[DFT (r2SCAN)] BiPd2Mg2 [P4/mbm, No. 127]: bulk modulus K = 86 GPa
[DFT (r2SCAN)] Ga2In2Ba3 [Immm, No. 71]: magnetization M = 0.00 Bohr magnetons per atom
[DFT (r2SCAN)] Ni9MnW2 [P4/mmm, No. 123]: site-resolved magnetic moment (W) = 0.30 μ_B, site-resolved magnetic moment (Mn) = 3.81 μ_B
[DFT (r2SCAN)] CuCoSr2N [P4/mmm, No. 123]: Cu-site field-gradient asymmetry parameter = 0.00, size of the Cu NMR quadrupolar coupling C_Q = 5.69 MHz, highest nuclear quadrupole resonance frequency of copper = 2.85 MHz, nitrogen electric field gradient (V_zz) = -2.56 ×10²¹ V/m², N-site field-gradient asymmetry parameter = 0.00, size of the N NMR quadrupolar coupling C_Q = 1.27 MHz
[hybrid DFT (HSE06)] Co2RbCsCl8 [P-1, No. 2]: calculated direct band gap = 2.58 eV
[DFT (r2SCAN)] Ga2CuPd4Ni [P4/mmm, No. 123]: magnetization M = 0.00 Bohr magnetons per atom
[r2SCAN+U] URb2I4F2 [C2/m, No. 12]: μ_0M_s = 0.066 T
[hybrid DFT (HSE06)] Hg2SiSe4 [I-4, No. 82]: calculated E_g = 1.66 eV
[DFT (r2SCAN)] Ga2Co2Cr3 [R3m, No. 160]: ⟨V_Bader⟩(Cr) = 11.7 Å^3, ⟨V_Bader⟩(Co) = 12.8 Å^3, ⟨V_Bader⟩(Ga) = 13.2 Å^3
[DFT (r2SCAN)] LaScRu [P4/nmm]: atomic volume = 23.4 A^3/atom
[r2SCAN+rVV10] UCu2Li2Te4 [C2/m, No. 12]: magnitude of the U spin magnetic moment with spin-orbit coupling = 2.06 μ_B
[DFT (r2SCAN)] Mo2S3 [P21/m, No. 11]: n(Mo 4d) per atom summed over filled states = 5.2, mean energy of the filled molybdenum 4d states measured from the Fermi level = -3.59 eV, n(S 3p) per atom summed over filled states = 4.3, mean energy of the filled sulfur 3p states measured from the Fermi level = -4.75 eV
[DFT (r2SCAN)] La3Ni8Zn3 [Immm]: CIE 1976 lightness = 80, redness (a*) = 1, b* (CIELAB color) = 3, C* (CIELAB color) = 3
[r2SCAN+rVV10] AgNTe2 [Cmmm, No. 65]: 44 component of the elastic stiffness tensor in Voigt notation = 4.5 GPa, 55 component of the elastic stiffness tensor in Voigt notation = 1.3 GPa, 66 component of the elastic stiffness tensor in Voigt notation = 2.5 GPa
[r2SCAN+rVV10] C13H10O3S4 [P-1]: E above hull = 300 meV/atom, atomisation energy per atom = 4.88 eV atom⁻¹, ρ_calc = 1.62 g/cm³
[DFT (r2SCAN)] IrNiTa2 [I4/mmm, No. 139]: mean Bader effective charge Q_B of Ta = 1.06 e, mean Bader effective charge Q_B of Ni = -0.51 e, mean Bader effective charge Q_B of Ir = -1.62 e
[DFT (r2SCAN)] Pd3Ag2Se6 [C2/m, No. 12]: ε_2^inter(3 eV) = 5.6, ε_2^inter(5 eV) = 4.7
[DFT (r2SCAN)] ScNi9Al2 [P4/mmm]: site-resolved magnetic moment (Sc) = -0.08 μ_B, site-resolved magnetic moment (Al) = -0.03 μ_B
[DFT (r2SCAN)] MgAg2Au5 [I4/mmm]: density of states at the Fermi level with spin-orbit coupling = 0.29 per eV per atom
[DFT (r2SCAN)] CsTlAg2F6 [R3]: in-plane (ab) hole effective mass = 7.3 m₀, hole effective mass along c = 6.7 m₀
[DFT (r2SCAN)] BeLi2GeS4 [I-4, No. 82]: n(Ge 4s) per atom summed over filled states = 1.2, normalized first moment of the occupied Ge 4s projected density of states about the VBM = -9.40 eV, n(Ge 4p) per atom summed over filled states = 2.2, n(S 3p) per atom summed over filled states = 4.8, normalized first moment of the occupied S 3p projected density of states about the VBM = -1.91 eV
[r2SCAN+rVV10] BiMg [C2/m, No. 12]: ε′(633 nm) = -1.3, Im(ε) at 633 nm = 7.7
[DFT (r2SCAN)] ZnNbTi [P4/nmm, No. 129]: ρλ along the worst axis = 20.8 ×10⁻¹⁶ Ω m²
[DFT (r2SCAN)] Co3TiB2 [P6/mmm, No. 191]: mean Bader effective charge Q_B of Ti = 1.52 e, mean Bader effective charge Q_B of Co = -0.26 e, mean Bader effective charge Q_B of B = -0.37 e